{"formula": "monoclinic As6 Hg1 Si3 Zn2(100)", "sg": "C2, monoclinic", "xc": "r²SCAN", "surface energy γ [J m⁻²]": 0.71}
{"formula": "half-Heusler ZrPtSn(111)", "xc": "r²SCAN", "surface energy γ [J m⁻²]": 1.71}
{"formula": "monoclinic Pd5 Ti2(11-1)", "sg": "C2/c, monoclinic", "xc": "r²SCAN", "surface energy γ [J m⁻²]": 1.78}
{"formula": "hexagonal N6 Re3 Sc1(10-13)", "sg": "P6322, hexagonal", "xc": "r²SCAN", "surface energy γ [J m⁻²]": 2.06}
{"formula": "YHfAu5", "sg": "P4/nmm", "case": "(110) surface", "xc": "r²SCAN", "surface energy γ [J m⁻²]": 1.00}
{"formula": "tetragonal Co2 Ge1 Te1 Ti2(101)", "sg": "I-42d, tetragonal", "case": "spin-restricted", "xc": "r²SCAN", "surface energy γ [J m⁻²]": 1.90}
{"formula": "orthorhombic silver metasilicate(011)", "sg": "P212121, orthorhombic", "xc": "r²SCAN", "surface energy γ [J m⁻²]": 0.69}
{"formula": "Cs2Cd3S4", "sg": "Ccce", "case": "(010) surface", "xc": "r2SCAN+rVV10", "remark": "may be polar", "surface energy γ [J m⁻²]": 1.00}
{"formula": "orthorhombic Au1 Cu1 Si2 Ti2(112)", "sg": "Pmn21, orthorhombic", "xc": "r²SCAN", "surface energy γ [J m⁻²]": 1.65}
{"formula": "cubic ordered CoGa0.5Al0.5(210)", "sg": "Fm-3m, cubic", "xc": "r²SCAN", "surface energy γ [J m⁻²]": 2.28}
{"formula": "tetragonal Ge3 Pr3 Sm2(001)", "sg": "I4cm, tetragonal", "xc": "r²SCAN", "surface energy γ [J m⁻²]": 0.87}
{"formula": "orthorhombic Hf4 N9 Y4(103)", "sg": "Immm, orthorhombic", "xc": "r²SCAN", "surface energy γ [J m⁻²]": 1.26}
{"formula": "Ni6Co2O9", "sg": "P-31m", "case": "(2-1-11) surface", "xc": "r²SCAN", "surface energy γ [J m⁻²]": 1.40}
{"formula": "monoclinic Co2 Na1 O4(001)", "sg": "P21/m, monoclinic", "xc": "r2SCAN+U+rVV10", "remark": "may be polar", "surface energy γ [J m⁻²]": 1.36}
{"formula": "tetragonal tungsten phosphide(103)", "sg": "I41md, tetragonal", "xc": "r²SCAN", "surface energy γ [J m⁻²]": 1.83}
{"formula": "rhombohedral beryllium sulfide(10-11)", "sg": "R3m, rhombohedral", "xc": "r²SCAN", "surface energy γ [J m⁻²]": 0.78}
{"formula": "rhombohedral Ag3 P6 Sn5(0001)", "sg": "R3m, rhombohedral", "xc": "r²SCAN", "remark": "perhaps lowered by a distortion", "surface energy γ [J m⁻²]": 0.46}
{"formula": "orthorhombic Al1 O1 Sn1 Ti6(001)", "sg": "Pmn21, orthorhombic", "xc": "r²SCAN", "surface energy γ [J m⁻²]": 1.71}
{"formula": "Na", "sg": "P42/mnm", "case": "(101) surface", "xc": "r²SCAN", "surface energy γ [J m⁻²]": 0.24, "observed": "Na (bcc, Im-3m): mean surface energy 0.273 J/m² (polycrystal, ultrasonic measurement)"}
{"formula": "monoclinic Cl4 I2 K2 Pb1 Sn1(012)", "sg": "P21/c, monoclinic", "xc": "r2SCAN+rVV10", "surface energy γ [J m⁻²]": 0.23}
{"formula": "cubic Co1 Mn1(100)", "sg": "Pm-3m, cubic", "xc": "r²SCAN", "surface energy γ [J m⁻²]": 2.33}
{"formula": "cubic Fe4 P12 Tb1(310)", "sg": "Im-3, cubic", "case": "spin-restricted", "xc": "r²SCAN", "surface energy γ [J m⁻²]": 1.66}
{"formula": "cubic Al7 Cu24 Pb1(110)", "sg": "Fm-3m, cubic", "xc": "r²SCAN", "surface energy γ [J m⁻²]": 1.41}
{"formula": "L12 Pt3Al(111)", "xc": "r²SCAN", "surface energy γ [J m⁻²]": 1.78}
{"formula": "monoclinic Ni2 Th1 Y2(20-3)", "sg": "C2/m, monoclinic", "case": "spin-restricted", "xc": "r²SCAN", "surface energy γ [J m⁻²]": 1.03}
{"formula": "FeB", "sg": "I41/amd", "case": "(001) surface", "xc": "r²SCAN", "surface energy γ [J m⁻²]": 2.43}
{"formula": "tetragonal Li3 Nb1 S8 Zn4(110)", "sg": "P-4, tetragonal", "xc": "r²SCAN", "surface energy γ [J m⁻²]": 0.67}
{"formula": "orthorhombic Ge1 Ni1 Zr1(210)", "sg": "Pnma, orthorhombic", "case": "spin-restricted", "xc": "r2SCAN+rVV10", "surface energy γ [J m⁻²]": 2.10}
{"formula": "tetragonal Al2 Nb1 Ti1(213)", "sg": "I4/mmm, tetragonal", "xc": "r²SCAN", "surface energy γ [J m⁻²]": 2.14}
{"formula": "orthorhombic Al6 Ni3 Ru2(123)", "sg": "Immm, orthorhombic", "case": "spin-restricted", "xc": "r²SCAN", "surface energy γ [J m⁻²]": 2.01}
{"formula": "orthorhombic Mo1 S4 Ta1(001)", "sg": "Pbcm, orthorhombic", "xc": "r²SCAN", "surface energy γ [J m⁻²]": 0.04}
{"formula": "monoclinic Ba4 Bi4 Ti1(100)", "sg": "C2/c, monoclinic", "xc": "r2SCAN+rVV10", "surface energy γ [J m⁻²]": 0.39}